Calculated properties

crystal & case & functional & remark & longest Al–C bond in the adsorbed species [angstrom] \\
\hline
Al(CH3)3 adsorbed on Al/Sc-terminated Al3Sc(111) precovered with 2.5 (MeCp) per nm² & periodic surface cell of 2.03 square nanometres & rev-vdW-DF2 & the surface itself rearranges; may include a further rebuilding of the surface & 1.98 \\